DFT results

1. polar tetragonal (P4mm) BaTiO$_3$(001) slab between the (001) faces of two short-circuited platinum electrodes, 17 cation planes thick, ending in BaO, at -1% biaxial strain, fcc Pt strained to fit the film, abrupt single-domain model, planes counted from the interface that the polarization points away from: r2SCAN+rVV10 (remark: not checked against measurements) average cation Bader charge in cation layer 7 1.56 e, average cation Bader charge in cation layer 8 2.28 e, average cation Bader charge in cation layer 9 1.56 e, average cation Bader charge in cation layer 10 2.28 e, average cation Bader charge in cation layer 11 1.56 e, average cation Bader charge in cation layer 12 2.28 e